Relaxed structures from a DFT study of the reaction AlMe2* → AlMe* + Me* (further dissociation; following AlMe3 → AlMe2* + Me*; the grafted Al is bonded to three O of the surface) on bare α-Al2O3(0001)

They can include metastable forms and reference structures, such as a clean host or a free molecule. Learned potentials proposed many of the starting structures, and made any amorphous part.

A slab (Al57C3H9O84), relaxed in r2SCAN+rVV10 with the first 35 atoms held:
153
Lattice="12.5758 0 0 -6.2879 10.891 0 0 0 22.5" pbc="T T F"
Al 0.001 0 6
Al 8.085 1.556 6
Al 3.594 3.112 6
Al -0.897 4.668 6
Al 7.187 6.224 6
Al 2.696 7.78 6
Al -1.796 9.335 6
O 11.002 0.59 6.137
O 1.299 1.069 6.137
O 3.871 1.453 6.137
O 6.511 2.146 6.137
O 9.383 2.625 6.137
O -0.621 3.009 6.137
O 2.019 3.702 6.137
O 4.892 4.181 6.137
O 7.464 4.565 6.137
O -2.472 5.258 6.137
O 0.401 5.737 6.137
O 2.972 6.121 6.137
O 5.612 6.814 6.137
O -4.091 7.293 6.137
O -1.519 7.677 6.137
O 1.121 8.369 6.137
O 3.994 8.848 6.137
O 6.565 9.233 6.137
O -3.37 9.925 6.137
O -0.498 10.404 6.137
O 2.074 10.788 6.137
Al 5.39 1.038 7.002
Al 0.899 2.594 7.002
Al 8.984 4.149 7.002
Al 4.492 5.705 7.002
Al 0.001 7.261 7.002
Al -4.49 8.817 7.002
Al 3.594 10.373 7.002
Al 2.703 0.52 7.292
Al 10.79 2.073 7.27
Al 6.277 3.634 7.285
Al 1.805 5.183 7.285
Al -2.693 6.752 7.284
Al 5.391 8.294 7.286
Al 0.886 9.851 7.287
O 4.285 0.054 8.277
O 6.815 0.542 8.29
O 9.577 0.942 8.295
O -0.23 1.608 8.288
O 2.295 2.113 8.277
O 5.116 2.489 8.272
O 7.875 3.185 8.267
O 10.385 3.686 8.279
O 0.62 4.039 8.263
O 3.395 4.738 8.273
O 5.914 5.24 8.297
O 8.691 5.608 8.293
O -1.139 6.265 8.298
O 1.386 6.769 8.279
O 4.197 7.177 8.304
O 6.966 7.854 8.278
O -3.092 8.337 8.281
O -0.295 8.693 8.277
O 2.48 9.391 8.291
O 4.99 9.906 8.281
O -4.774 10.271 8.278
Al 8.051 1.578 9.178
Al 3.612 3.112 9.186
Al -0.852 4.654 9.154
Al 7.182 6.268 9.202
Al 2.653 7.75 9.198
Al -1.799 9.331 9.195
Al -6.255 10.88 9.188
Al 8.964 4.172 9.486
Al 3.586 10.358 9.484
Al 5.375 1.015 9.647
Al 0.951 2.585 9.618
Al 4.497 5.702 9.61
Al -0.029 7.259 9.611
Al -4.484 8.831 9.61
O 3.854 1.67 10.431
O 6.727 2.007 10.44
O -0.623 3.228 10.415
O 2.22 3.616 10.432
O 11.124 0.471 10.482
O 1.056 0.969 10.5
O 9.2 2.585 10.456
O 4.73 4.086 10.476
O 0.17 5.615 10.468
O 2.977 6.344 10.483
O 5.802 6.709 10.492
O 8.287 7.206 10.478
O -1.539 7.859 10.494
O 1.283 8.235 10.477
O 6.571 9.456 10.477
O -3.204 9.823 10.484
O -0.673 10.258 10.456
O 8.487 0.073 10.599
O 7.544 4.727 10.556
O -2.408 5.051 10.626
O 3.807 8.851 10.554
Al 10.794 2.099 11.186
Al 2.726 0.55 11.529
Al 1.792 5.12 11.494
Al -2.715 6.791 11.548
Al 5.408 8.322 11.526
Al 6.242 3.583 11.553
Al 0.825 9.834 11.576
Al 0.027 0.04 11.817
Al 7.967 1.536 11.824
Al 3.605 3.063 11.778
Al -0.856 4.647 11.789
Al 7.166 6.261 11.817
Al 2.649 7.737 11.806
Al -1.81 9.392 11.791
Al 8.943 4.225 12.108
Al 3.527 10.308 12.102
O 4.117 0.02 12.59
O 6.876 0.439 12.613
O 9.639 1.127 12.593
O 2.417 2.017 12.564
O 5.119 2.623 12.592
O 7.73 3.1 12.587
O 10.499 3.484 12.632
O 0.625 4.167 12.577
O 3.194 4.614 12.625
O 6.052 5.122 12.635
O 8.695 5.84 12.626
O -1.306 6.154 12.65
O 1.536 6.619 12.637
O 4.209 7.345 12.615
O 2.259 9.278 12.616
O 5.122 9.846 12.577
O -0.447 1.609 12.725
O 6.786 7.794 12.662
O -2.925 8.261 12.657
O -0.32 8.875 12.661
O -4.778 10.5 12.679
Al 4.477 5.688 12.838
Al -0.023 7.232 12.862
Al -4.487 8.852 12.88
Al 1.014 2.64 13.349
Al 5.356 1.031 13.363
Al 10.673 2.037 13.752
C 5.36 0.998 15.31
C 0.985 2.662 15.297
C 10.27 1.959 15.625
H 1.953 3.076 15.603
H 5.624 0.005 15.689
H 4.382 1.25 15.732
H 6.081 1.702 15.738
H 9.217 1.69 15.747
H 0.918 1.67 15.752
H 0.223 3.288 15.766
H 10.868 1.202 16.136
H 10.436 2.904 16.143

A slab (Al57C3H9O84), relaxed in r2SCAN+rVV10 with the first 35 atoms held:
153
Lattice="12.5758 0 0 -6.2879 10.891 0 0 0 22.5" pbc="T T F"
Al 0.001 0 6
Al 8.085 1.556 6
Al 3.594 3.112 6
Al -0.897 4.668 6
Al 7.187 6.224 6
Al 2.696 7.78 6
Al -1.796 9.335 6
O 11.002 0.59 6.137
O 1.299 1.069 6.137
O 3.871 1.453 6.137
O 6.511 2.146 6.137
O 9.383 2.625 6.137
O -0.621 3.009 6.137
O 2.019 3.702 6.137
O 4.892 4.181 6.137
O 7.464 4.565 6.137
O -2.472 5.258 6.137
O 0.401 5.737 6.137
O 2.972 6.121 6.137
O 5.612 6.814 6.137
O -4.091 7.293 6.137
O -1.519 7.677 6.137
O 1.121 8.369 6.137
O 3.994 8.848 6.137
O 6.565 9.233 6.137
O -3.37 9.925 6.137
O -0.498 10.404 6.137
O 2.074 10.788 6.137
Al 5.39 1.038 7.002
Al 0.899 2.594 7.002
Al 8.984 4.149 7.002
Al 4.492 5.705 7.002
Al 0.001 7.261 7.002
Al -4.49 8.817 7.002
Al 3.594 10.373 7.002
Al 2.703 0.52 7.292
Al 10.79 2.073 7.27
Al 6.277 3.633 7.285
Al 1.805 5.183 7.284
Al -2.694 6.752 7.284
Al 5.391 8.294 7.287
Al 0.886 9.851 7.287
O 4.286 0.054 8.277
O 6.815 0.542 8.29
O 9.577 0.942 8.295
O -0.23 1.608 8.288
O 2.294 2.112 8.277
O 5.117 2.489 8.272
O 7.875 3.185 8.267
O 10.385 3.687 8.279
O 0.62 4.039 8.262
O 3.395 4.738 8.272
O 5.914 5.241 8.296
O 8.691 5.608 8.293
O -1.139 6.265 8.298
O 1.386 6.769 8.279
O 4.197 7.178 8.304
O 6.967 7.854 8.278
O -3.092 8.338 8.281
O -0.295 8.693 8.277
O 2.48 9.391 8.291
O 4.991 9.906 8.281
O -4.773 10.271 8.279
Al 8.051 1.579 9.178
Al 3.612 3.112 9.185
Al -0.852 4.654 9.153
Al 7.182 6.268 9.203
Al 2.653 7.75 9.197
Al -1.799 9.331 9.196
Al -6.256 10.88 9.188
Al 8.964 4.172 9.486
Al 3.585 10.358 9.484
Al 5.375 1.015 9.647
Al 0.951 2.585 9.617
Al 4.497 5.703 9.61
Al -0.028 7.259 9.611
Al -4.483 8.832 9.61
O 3.853 1.669 10.43
O 6.727 2.006 10.44
O -0.623 3.227 10.414
O 2.22 3.616 10.432
O 11.124 0.47 10.483
O 1.056 0.97 10.502
O 9.2 2.585 10.454
O 4.73 4.087 10.473
O 0.17 5.614 10.466
O 2.977 6.344 10.482
O 5.802 6.71 10.492
O 8.289 7.206 10.479
O -1.539 7.859 10.493
O 1.283 8.235 10.477
O 6.572 9.457 10.478
O -3.203 9.823 10.485
O -0.672 10.259 10.457
O 8.485 0.073 10.601
O 7.543 4.728 10.555
O -2.407 5.052 10.624
O 3.807 8.852 10.555
Al 10.792 2.099 11.184
Al 2.728 0.55 11.531
Al 6.243 3.585 11.55
Al 1.793 5.12 11.493
Al -2.714 6.79 11.548
Al 5.41 8.321 11.526
Al 0.825 9.834 11.579
Al 0.029 0.041 11.819
Al 7.964 1.534 11.827
Al 3.605 3.064 11.776
Al -0.855 4.646 11.786
Al 7.168 6.261 11.818
Al 2.649 7.737 11.805
Al -1.808 9.392 11.792
Al 8.944 4.224 12.109
Al 3.529 10.308 12.103
O 4.119 0.019 12.595
O 6.875 0.439 12.621
O 9.64 1.127 12.592
O 2.418 2.017 12.564
O 5.121 2.623 12.583
O 7.731 3.1 12.587
O 10.5 3.484 12.627
O 0.626 4.166 12.574
O 3.195 4.614 12.625
O 6.052 5.122 12.634
O 8.696 5.838 12.628
O -1.305 6.153 12.647
O 1.538 6.619 12.636
O 4.21 7.344 12.615
O 2.261 9.278 12.616
O 5.124 9.845 12.577
O -0.446 1.61 12.729
O 6.787 7.793 12.663
O -2.924 8.261 12.658
O -0.319 8.873 12.66
O -4.776 10.5 12.68
Al 4.477 5.687 12.838
Al -0.022 7.229 12.861
Al -4.486 8.851 12.88
Al 5.353 1.038 13.366
Al 1.016 2.642 13.351
Al 10.672 2.041 13.751
C 5.319 1.108 15.312
C 0.993 2.677 15.299
C 10.25 2.028 15.622
H 1.959 3.102 15.596
H 4.365 1.504 15.674
H 9.218 1.69 15.748
H 6.1 1.768 15.705
H 5.458 0.134 15.788
H 0.936 1.689 15.763
H 0.228 3.302 15.764
H 10.33 3.022 16.065
H 10.895 1.363 16.198
